[DFT (PBEsol)] Ga4Sb3P (P-43m), +1% biaxial strain in the (001) plane: V/N = 26 Å3/atom